Calculated properties

Within PBEsol ΔSCF on r2SCAN+rVV10 geometries, a C atom (bonded to H and 2 C; one of 5 alike) of intact adsorbed aniline on hydroxylated (1-102) surface of α-Al2O3 with OH coverages of 4.1 nm⁻² (terminal) and 4.1 nm⁻² (bridging) (adsorbed at a surface density of 0.82 × 10¹⁴ per cm²) is found to have a binding energy Eb of the carbon 1s level with respect to the vacuum level of the surface without adsorbates (calibrated to one measured line) of 289.71 eV.

interstitial O at the coincidence interface of Al3Sc(111) with O-terminated α-quartz SiO2(0001) (one solute atom per 0.87 nm², matched at 3:4 surface cells, rotated by 30°, SiO2 strained by 1.7% and 1.7%) was studied in PBEsol (remark: the same calculation in r2SCAN missed its lab check; an idealized interface, with no sites tried inside the SiO2; the partner has distorted; the fracture surfaces are metastable; may depend strongly on the coverage; a lower structure may exist; the conductor would break within itself first; the bare oxygen-rich face may have a lower form), where its Rice-Wang change in cleavage work per impurity atom (negative when embrittling), impurity left on the Al3Sc side of the cleaved interface equals 0.01 eV.

Be on Al's site next to C on N's site in wurtzite AlN (P63mc) (charge +1, spin 1/2, about Cs symmetry, nucleus: Al with 3 N at 1.86 to 1.88 Å and 1 C at 1.94 Å, 1.94 Å from the atom with the most spin) was studied in r2SCAN on HSE06 geometries (remark: this charge is never the stable one), where its ²⁷Al CQ equals 3.61 MHz and its net spin within the atom's Voronoi cell equals 0.006 electrons.

the oxidative addition of H2S to Rh(C2H4)(acac) in the gas phase, giving RhH(C2H4)(acac)(SH) (acac: acetylacetonate) was studied in transition-state theory with Eckart tunneling on r2SCAN-D4//ωB97X-D3(BJ) (remark: the same calculation in ωB97M-V missed its lab check on rates; in ωB97M-V at 300 °C it's limited by collisions, so only an upper bound; overstated, as the saddle lies below the reactants; may be far slower at low pressure), where its log10 of the high-pressure-limit rate constant (cm³ molecule⁻¹ s⁻¹) at 100 °C equals -9.4, its log10 of the high-pressure-limit rate constant (cm³ molecule⁻¹ s⁻¹) at 200 °C equals -9.3, its log10 of the high-pressure-limit rate constant (cm³ molecule⁻¹ s⁻¹) at 300 °C equals -9.3 and its log10 of the high-pressure-limit rate constant (cm³ molecule⁻¹ s⁻¹) at 400 °C equals -9.3.

N on O's site next to N on O's site in monoclinic ZrO2 (P21/c) (charge +1, spin 1/2, on the O site with 3 Zr at a mean 2.09 Å and the O site with 3 Zr at a mean 2.09 Å, about C1 symmetry, nucleus: N with 1 N at 1.35 Å and 2 Zr at 2.11 to 2.21 Å, part of the defect and with the most spin) was studied in HSE06, where its integrated p spin density inside the atomic PAW sphere equals 0.376 electrons.

Within optB88-vdW//rev-vdW-DF2, the surface step Zr(C2H5)Br3* → ZrBr3* + C2H5* on Al-terminated ZrAl3(110) with the D0₂₃ structure (remark: this method puts whole depositions too far uphill) is found to have a reaction energy for separately adsorbed reactants and products of 0.35 eV.

Co(PF3)4 adsorbed on Co/Si-terminated CoSi(100) precovered with 5.1 P per nm² (1.56 nm² cell) was studied in rev-vdW-DF2 (remark: this method missed its lab check on clean surfaces; the surface itself rearranges; an adsorbed state may be short-lived; it binds differently on the clean surface), where its ΔE_ads relative to the clean surface (positive = weaker adsorption) equals 0.67 eV.

the dissociation of [Pd(CH3N5)(OH)(H2O)2]⁺ into [Pd(CH2N5)(OH)(H2O)2] and H⁺ in aqueous solution (ligand, in any protonation state: 5-aminotetrazolate) was studied in DLPNO-CCSD(T)/CBS//B3LYP-D4 plus ωB97M-V/SMD solvation with no outer waters and a literature proton hydration energy (remark: the same calculation in ωB97M-V/SMD missed its lab check; the method's mean absolute error on like measurements is 4.4 log units), where its pKa (25 °C) equals 2.8.